DFT results

Compound, Case, Theory, Remark, Result
B diffusion along the Σ11 (113)[1-10] symmetric tilt grain boundary in fcc Ir, -, RPBE, the same calculation in r2SCAN missed its lab check, migration barrier of the interstitial B (along [1-10]) 2.04 eV; migration barrier of the interstitial B (along [33-2]) 2.45 eV
B diffusion along the coincidence interface of W(001) with TiN(001), "matched at 8:9 surface cells, rotated by 45°, TiN strained by -0.2% and -0.2%", RPBE, the same calculation in r2SCAN missed its lab check; an idealized interface, migration barrier of the interstitial B (along [010]) 2.97 eV; migration barrier of the interstitial B (along [-100]) 2.97 eV
B diffusion along the Σ3(112)[1-10] symmetric tilt GB in fcc Rh, -, DFT-r2SCAN, this method missed its lab check, migration barrier of the interstitial B (along [1-10]) 1.05 eV; migration barrier of the interstitial B (along [11-1]) 2.71 eV
B diffusion along the Σ3 (110) twist grain boundary in bcc W, -, DFT-PBEsol, the same calculation in r2SCAN missed its lab check, migration barrier of the interstitial B (along [1-12]) 1.95 eV; migration barrier of the interstitial B (along [1-1-1]) 2.50 eV